Computed values

When the reaction O-H* + PH2(tBu) → O-PH(tBu)* + H2 (PH2(tBu) = (tert-butyl)phosphine) on methylated a-SiO2 (SiOCH model) with 2.8 Si-CH3 and 1.4 OH per nm² (in-plane cell area 1.45 nm², pressure of the gas 10 Pa) is calculated with transition-state theory on rev-vdW-DF2//r2SCAN+rVV10 (remark: this method missed its lab check on sticking probabilities; one patch of a glass that a learned potential made; the slab may have a lower form; with estimated vibrations), the Arrhenius activation energy Ea with the adsorbed state as initial state, T = 250 °C is 2.65 eV, the log k (base 10, k in s⁻¹) for the surface reaction from the adsorbed state at 250 °C is -14.4, the log10(k_rev/s⁻¹) at 250 °C is -9.3 and the log10 of the reaction probability at 250 °C is -26.2. We ran transition-state theory on r2SCAN+rVV10 on the reaction C2H5* + H2 → C2H6 + H* at a full inhibitor layer of iodoethane (bound by EtI → C2H5* + I*; 2.7 per nm²) on bare Cu(111) (1.48 nm² cell, gas at 10 Pa) (remark: this method missed its lab check on layers' densities and losses) and found that its Arrhenius activation energy Ea with the adsorbed state as initial state, T = 250 °C is 0.44 eV, its lg(A/s⁻¹) for the forward reaction of the adsorbed reactant, T = 250 °C is 10.0, its log k (base 10, k in s⁻¹) for the surface reaction from the adsorbed state at 250 °C is 5.7, its log10(k_rev/s⁻¹) at 250 °C is -4.3, its Arrhenius activation energy for desorption of the gaseous product at 250 °C is 0.26 eV and its lg(A/s⁻¹), desorption of the gaseous product, T = 250 °C is 13.6. When the reaction O-H* + HfCpCl3 → O-Hf(C5H5)Cl2* + HCl (HfCpCl3 = trichloro(cyclopentadienyl)hafnium) on amorphous Ta2O5 surface bearing 4.7 OH groups per nm² (in-plane cell area 1.27 nm², pressure of the gas 10 Pa) is calculated with transition-state theory on r2SCAN+rVV10 (remark: this method missed its lab check on sticking probabilities; includes a surface proton's move; one patch of a glass that a learned potential made; other bonds change too; the slab has a lower form; with estimated vibrations), the Arrhenius activation energy Ea with the adsorbed state as initial state, T = 250 °C is 0.85 eV, the lg(A/s⁻¹) for the forward reaction of the adsorbed reactant, T = 250 °C is 12.6 and the log k (base 10, k in s⁻¹) for the surface reaction from the adsorbed state at 250 °C is 4.5. We ran transition-state theory on optB88-vdW//r2SCAN+rVV10 on the reaction O-H* + MoO2Cl2 → O-MoO2Cl* + HCl at a full inhibitor layer of trimethoxy(propyl)silane (bound by Si(nPr)(OMe)3 + H* → SiC5H13O2* + CH4O; 2.0 per nm²), less one molecule per cell, on amorphous TiO2 surface bearing 4.1 OH groups per nm² (in-plane cell area 1.46 nm², pressure of the gas 10 Pa) (remark: not checked against measurements; one patch of a glass that a learned potential made; with estimated vibrations) and found that its Arrhenius activation energy Ea with the adsorbed state as initial state, T = 400 °C is 1.02 eV, its log k (base 10, k in s⁻¹) for the surface reaction from the adsorbed state at 400 °C is 5.2, its log10(k_rev/s⁻¹) at 400 °C is 9.0, its Arrhenius activation energy for desorption of the gaseous product at 400 °C is 0.41 eV, its log10 k in s⁻¹ for the product desorption step at 400 °C is 11.9 and its log10 of the reaction probability at 400 °C is -3.3. When the reaction O-H* + HfCl4 → O-HfCl3* + HCl at a full inhibitor layer of ethanol (bound by EtOH + OH* → C2H5O* + H2O; 4.5 per nm²), less one molecule per cell, on hydroxylated monoclinic ZrO2(-111), with 4.5 bridging OH per nm² (1.33 nm² cell, gas at 10 Pa) is calculated with transition-state theory on rev-vdW-DF2//r2SCAN+rVV10 (remark: not checked against measurements; from a constrained structure, not a true saddle; the true top may be higher; with estimated vibrations), the Arrhenius activation energy Ea with the adsorbed state as initial state, T = 250 °C is 0.66 eV, the log k (base 10, k in s⁻¹) for the surface reaction from the adsorbed state at 250 °C is 6.8 and the log10 of the reaction probability at 250 °C is 0.0. When the reaction [C4H9S]* + Ru(tmm)(CO)3 → [C4H9S]Ru(tmm)(CO)2* + CO (Ru(tmm)(CO)3 = tricarbonyl(trimethylenemethane)ruthenium) at a full inhibitor layer of butanethiol (bound by BuSH → C4H9S* + ½ H2; 5.6 per nm²) on bare (100) face of TiN (in-plane cell area 1.78 nm², pressure of the gas 10 Pa) is calculated with transition-state theory on r2SCAN+rVV10 (remark: not checked against measurements; from a constrained structure, not a true saddle; its electronic state is in doubt; the reference layer relaxed to a lower form; with estimated vibrations), the Arrhenius activation energy Ea with the adsorbed state as initial state, T = 250 °C is 4.99 eV, the lg(A/s⁻¹) for the forward reaction of the adsorbed reactant, T = 250 °C is 11.3 and the log k (base 10, k in s⁻¹) for the surface reaction from the adsorbed state at 250 °C is -36.8. We ran transition-state theory on rev-vdW-DF2//r2SCAN+rVV10 on the reaction Mo(cht)(CO)3 → Mo(cht)(CO)2* + CO (Mo(cht)(CO)3 = tricarbonyl(cycloheptatriene)molybdenum) on amorphous Si3N4 with 4.3 NH2 and 4.3 NH per 100 Å² of surface (in-plane cell area 1.16 nm², pressure of the gas 10 Pa) (remark: this method missed its lab check on sticking probabilities; its edge-sharing tetrahedra may be unusually reactive; one patch of a glass that a learned potential made; the slab has a lower form) and found that its Arrhenius activation energy Ea with the adsorbed state as initial state, T = 250 °C is 1.50 eV, its log k (base 10, k in s⁻¹) for the surface reaction from the adsorbed state at 250 °C is -2.3, its log10(k_rev/s⁻¹) at 250 °C is 5.3 and its log10 of the reaction probability at 250 °C is -13.5. We ran transition-state theory on HSE06-D3(BJ)//r2SCAN+rVV10 on the reaction O-H* + Hf(NMe2)4 → O-Hf(NMe2)3* + HNMe2 (Hf(NMe2)4 = tetrakis(dimethylamido)hafnium) at a full inhibitor layer of (dimethylamino)trimethylsilane (bound by SiMe3(NMe2) + H* → SiC3H9* + C2H7N; 2.7 per nm²) on model native oxide of Mo: a-MoO3, 4.1 OH nm⁻² (in-plane cell area 1.46 nm², pressure of the gas 10 Pa) (remark: not checked against measurements; a surface atom is drawn up, over an unknown barrier; from a constrained structure, not a true saddle; its electronic state is in doubt; may be too low, as electrons probably enter the slab's coarsely sampled conduction band; one patch of a glass that a learned potential made; the top may be a constrained point on the way into the layer; with estimated vibrations) and found that its Arrhenius activation energy Ea with the adsorbed state as initial state, T = 250 °C is 1.11 eV, its log k (base 10, k in s⁻¹) for the surface reaction from the adsorbed state at 250 °C is 1.1, its log10(k_rev/s⁻¹) at 250 °C is -2.8 and its log10 of the reaction probability at 250 °C is -10.7.